First-principles data

tetragonal Cu₆AlSi in P4/mmm by r2SCAN -> plasma energy 7.34 eV, root-mean-square Fermi velocity 9.54 ×10⁵ m/s, ρ·λ 9.02 ×10⁻¹⁶ Ω m², minimum plasma frequency 6.94 eV, max. plasma freq. 7.53 eV, best-axis ρλ 8.59 ×10⁻¹⁶ Ω m²
tetragonal Ba₂Pd₄AgBi₃ in P4̄m2 by r2SCAN+rVV10 -> plasma energy 3.70 eV, root-mean-square Fermi velocity 5.25 ×10⁵ m/s, ρ·λ 20.0 ×10⁻¹⁶ Ω m², minimum plasma frequency 2.49 eV, max. plasma freq. 4.17 eV, best-axis ρλ 15.8 ×10⁻¹⁶ Ω m²
orthorhombic YMn₂C₂ in Fddd by r2SCAN -> magnetization M 0.00 μB per atom
monoclinic Li₂Mn₃GaO₈ in C2/m by r2SCAN+U -> Néel temperature 84 K, mean-field estimate of the ordering temperature 153 K, Curie–Weiss θ 140 K, bandwidth of spin-wave excitations 37 meV, fastest spin-wave speed 1.9 km s⁻¹, minimum spin-wave velocity 0.79 km s⁻¹
Hf4SnC2P in P-6m2 by r2SCAN -> D(EF) with spin-orbit interaction 0.23 per eV per atom
orthorhombic Ti₄Ta₂Ge₅ in Ibam by r2SCAN -> CIE L* 77, a* coordinate in CIELAB color space -2, b* value 5, C* value in CIELAB color space 5
triclinic PbPd₂Pa₂S₆ in P1̄ by r2SCAN -> average net Bader charge per Pb atom 1.03 e, average net Bader charge per Pd atom 0.09 e, average net Bader charge per Pa atom 2.24 e, average net Bader charge per S atom -0.95 e
Cs3WF7 in P4/mbm by r2SCAN+U -> heat of formation -2.96 eV/atom
monoclinic Sr₂ZnGaN in P2₁/m by r2SCAN -> average net Bader charge per Sr atom 1.39 e, average net Bader charge per Zn atom -0.05 e, average net Bader charge per Ga atom -0.92 e, average net Bader charge per N atom -1.80 e
tetragonal Mg₅Pt₄Au in P4/mmm by r2SCAN -> average net Bader charge per Mg atom 1.62 e, average net Bader charge per Pt atom -1.69 e, average net Bader charge per Au atom -1.37 e
tetragonal Ti₂MnNiPd₂Al₂ in P4̄m2 by r2SCAN -> electric field gradient Vzz at Al -0.51 ×10²¹ V/m², electric field gradient asymmetry η at the aluminum nucleus 0.64, abs(CQ) for Al 1.82 MHz, highest ν_NQR(Al) 0.512 MHz
W in Im-3m by r2SCAN -> number of electrons in occupied 5d states per W atom 4.9, tungsten 5d band centre (filled states only, Fermi level at zero) -3.28 eV
orthorhombic Sr₄Pd₅PtP₆ in Immm by r2SCAN -> volume-normalised absorption cross-section of a small spherical particle in water over 400–700 nm 16 μm²/μm³, volume-normalised absorption cross-section of a small spherical particle in water over 700–1350 nm 9.4 μm²/μm³
hexagonal KMo₃Te₃ in P6₃/m by r2SCAN+rVV10 -> T_lum (film thickness 10 nm) 33 %, bandwidth of hyperbolic dispersion 0.30 eV, average imaginary part of the interband relative permittivity (800–2500 nm) 1.8
monoclinic C₁₀H₂₄Cl₂GeP₂ in C2/c by r2SCAN + SOC -> spin-splitting energy ΔE (VB) 0.00 meV, valence-band linear Rashba/Dresselhaus spin-splitting coefficient 0.00 eV Å, conduction band spin-splitting energy 0.00 meV, CB spin-splitting coefficient α 0.00 eV Å
orthorhombic SiPI in Pca2₁ by r2SCAN+rVV10 -> average net Bader charge per Si atom 2.03 e, average net Bader charge per P atom -1.53 e, average net Bader charge per I atom -0.49 e
monoclinic Na₂Ag₂UTe₄ in C2/m by r2SCAN+rVV10 -> plasma energy 1.19 eV, root-mean-square Fermi velocity 2.24 ×10⁵ m/s, ρ·λ 118 ×10⁻¹⁶ Ω m², minimum plasma frequency 0.16 eV, max. plasma freq. 2.04 eV, best-axis ρλ 43.2 ×10⁻¹⁶ Ω m²
FeCoSb6 in C2/m by r2SCAN -> number of electrons in occupied 5p states per Sb atom 3.3, antimony 5p band centre (filled states only, Fermi level at zero) -2.98 eV
hexagonal Zr₆Sn₂P in P6̄2m by r2SCAN -> imaginary dielectric function ε2 (interband only) at 0.5 eV 45, imaginary dielectric function ε2 (interband only) at 0.75 eV 44, imaginary dielectric function ε2 (interband only) at 1 eV 37, imaginary dielectric function ε2 (interband only) at 1.25 eV 35, imaginary dielectric function ε2 (interband only) at 1.5 eV 30, imaginary dielectric function ε2 (interband only) at 2 eV 19
trigonal RbMgPuCl₆ in P3̄1c by r2SCAN+U -> number of electrons in occupied 4p states per Rb atom 6.0, rubidium 4p band centre (filled states only, valence band top at zero) -9.95 eV, number of electrons in occupied 6d states per Pu atom 1.7, number of electrons in occupied 5f states per Pu atom 5.2, plutonium 5f band centre (filled states only, valence band top at zero) -0.57 eV, number of electrons in occupied 3p states per Cl atom 5.6
Ag2RuCl6 in P-1 by r2SCAN+rVV10 shifted to the HSE06 gap -> static index of refraction (electronic only) 2.60, ion-clamped dielectric constant 6.74, optical constant n at 589 nm 3.03, optical anisotropy Δn in the long-wavelength limit 0.080, optical anisotropy Δn (589 nm) 1.578, photon energy hν at the 1 per micron onset of direct absorption 1.38 eV
orthorhombic Ru₆Al₅Ge in Cmmm by r2SCAN -> heat of formation -0.66 eV/atom
monoclinic C₄H₈N₃O₃P in P2₁ by r2SCAN+rVV10 -> average Bader volume of C 8.8 Å3, average Bader volume of H 4.4 Å3, average Bader volume of P 3.8 Å3, average Bader volume of O 17.9 Å3, average Bader volume of N 15.2 Å3
monoclinic Ni₂V₂O₇ (nickel pyrovanadate) in C2/m by r2SCAN+U -> Néel temperature 7.0 K, mean-field estimate of the ordering temperature 13 K, Curie–Weiss θ 2.5 K, bandwidth of spin-wave excitations 5.6 meV, fastest spin-wave speed 1.0 km s⁻¹, minimum spin-wave velocity 0.46 km s⁻¹
monoclinic C₉H₁₆O₅S in P2₁ by r2SCAN+rVV10 -> single-crystal elastic constant C46 -1.5 GPa
rhombohedral NaBi₂OsO₆ in R3 by r2SCAN -> energy above the hull (EAH) 35 meV/atom, cohesive energy of the solid 4.41 eV/atom, mass per unit volume 8.79 g/cm^3, ΔHf (incl. SOC) -1.237 eV/atom
cubic Hf₂MnCu in Fm3̄m by r2SCAN -> computed band-gap energy (incl. SOC) 0.00 eV
MnPt6Cu in P4/mmm by r2SCAN -> Mn spin moment magnitude (with SOC) 4.02 Bohr magnetons
orthorhombic Mo₃Cr₃Ge₂ in Pmm2 by r2SCAN -> single-crystal elastic constant C11 366 GPa, single-crystal elastic constant C12 81.3 GPa, single-crystal elastic constant C13 76.5 GPa, single-crystal elastic constant C22 326 GPa, single-crystal elastic constant C23 80.8 GPa, single-crystal elastic constant C33 318 GPa
LaPd4Au in Cmmm by r2SCAN -> ρλ product along the least favorable axis 20.7 ×10⁻¹⁶ Ω m²
triclinic Si₂As₂O₇ in P1̄ by r2SCAN+rVV10 -> electron effective mass along a direction 4° from [11̄0] 0.94 mₑ, electron effective mass along a direction 4° from [110] 2.2 mₑ, electron m* at 2° relative to the a–b plane normal 5.8 mₑ
LiSrAlF6 in P-31c by r2SCAN -> single-crystal elastic constant C11 106 GPa, single-crystal elastic constant C12 40.6 GPa, single-crystal elastic constant C13 48.9 GPa, single-crystal elastic constant C33 105 GPa, single-crystal elastic constant C44 45.8 GPa, single-crystal elastic constant C15 20.8 GPa